Calculated properties

| crystal | system | functional | remark | vibrational frequency in the harmonic approximation [1/cm] |
|---|---|---|---|---|
| a-SiO2 (4.1 OH/nm²) | band of the bend of OH bonded to Si (mixed with the motion of the slab's own bonds; the higher in wavenumber of 2 such; one mode per cell) at the reacting site before the step O-H* + SiCl4 → O-SiCl3* + HCl, slab model with a cell area of 1.5 nm² | r2SCAN+rVV10 | such values missed their lab check in r2SCAN+rVV10; one small patch, and a learned potential made the glass; less sure, as it couples to atoms that were held | 868 |